compound	symmetry	system	functional	remark	result
tetragonal Hf₂Al	I4/mmm	-	LDA	doubtful: it includes the strain energy of another functional's geometry	heat of formation -0.23 eV per atom
tetragonal Zr₄Ti₄CuAg₃	I4mm	-	HSE06	-	calculated band-gap energy 0.00 eV
BaGeAs2O8	C2/m	-1.6% biaxial strain in the (001) plane	HSE06	-	calculated lowest direct bandgap 5.129 eV; optical transition energy (median) 12.40 eV
La2Pt2Pd4B	I4/mmm	+1% biaxial strain in the (001) plane	r2SCAN	-	a-axis length 6.129 Å; c-axis lattice parameter 8.476 Å; D_calc 11.52 g/cm³; mean nearest-neighbour (NN) spacing 2.380 Å; smallest first-neighbour distance of lanthanum 3.033 Å; longest La bond length in the first coordination shell 3.065 Å
orthorhombic Cs₂MgClI₃	Immm	-	BEEF-vdW	-	electron band mass 0.43 m_e
marcasite-type RhN₂	-	-	PET-OMat-S (machine-learned potential)	-	V/N 9.3 Å3/atom
monoclinic W₂Re₃S₆Se₄	Cm	-	r²SCAN+D3(BJ)	-	electronic DOS in a window of about ±0.4 eV centered on the Fermi energy 0.327 states/eV per atom
orthorhombic TaVGe	Imma	-	r²SCAN+SOC	-	V/N 15.0 Å3/atom
tetragonal Sr₃TiGeO₇	I4mm	cell parameters taken from Sr₃TiSnO₇	HSEsol	-	calculated lowest direct bandgap 3.708 eV
orthorhombic Ba₂CaAs₂	Ibam	-	PET-OMAD-S (machine-learned potential)	-	frequency of the lowest Γ-point optical mode (negative values denote imaginary frequencies) 47.53 cm-1
hexagonal Hf₃Co₂Ga₃	P6̄2m	-	PET-OMat-S (machine-learned potential)	-	V/N 16.5 Å3/atom
tetragonal CdInGaGeN₄	I4̄	-	r2SCAN	-	mh* (harmonic average over directions) 0.266 m_e
Mn2GeSe4	I-42m	-2.4% uniaxial strain along [001], other dimensions held	LDA	-	total magnetic moment per atom 0.00 μ_B/atom
triclinic SnSiGeO₆	P1	-	HSE06@PBE	-	calculated band-gap energy 4.87 eV
orthorhombic Mg₅HgSTe₅	Pmm2	-	PBEsol	doubtful: two programs disagree under PBEsol	V/N 31.4 Å3/atom
orthorhombic LaZrAgN	Cmcm	under biaxial strain of -2% in the (100) plane	PBEsol	-	V/N 18.5 Å3/atom
tetragonal HfTaNb₂Ni₄Si₈	I4mm	FM	optB88-vdW	-	electronic DOS in a window of about ±0.4 eV centered on the Fermi energy 0.581 states/eV per atom; highest spin moment of any atom 0.000 μB
tetragonal CsCuCoS₂	I4̄m2	-	PBEsol	-	a-axis length 3.834 Å; c-axis lattice parameter 13.82 Å; D_calc 5.225 g/cm³; mean nearest-neighbour (NN) spacing 2.535 Å; smallest first-neighbour distance of cobalt 2.298 Å; longest Co bond length in the first coordination shell 2.298 Å
orthorhombic Sc₅AsO₄	Immm	-	LDA	doubtful: it includes the strain energy of another functional's geometry	heat of formation -2.76 eV per atom
triclinic C₄₄H₃₄N₂S₆	P1̄	-	rVV10	-	bulk modulus K 11 GPa
tetragonal Co₄AgRu₅	P4/mmm	+1% uniaxial strain parallel to [100]	r2SCAN	doubtful	V/N 12.8 Å3/atom
cubic Ti₇Co	Im3̄m	-	r²SCAN+rVV10	-	V/N 15.7 Å3/atom
hexagonal Y₃Sc₃RhPbSi	P6̄	under biaxial strain of -3.6% in the (0001) plane	vdW-DF3-opt2	-	total energy per atom referenced to zero strain 19.84 meV per atom; average in-plane normal stress (+ tensile, − compressive) -3.660 GPa
monoclinic BaSrTiS₄	P2₁/m	-	HSE06	-	calculated band-gap energy 3.22 eV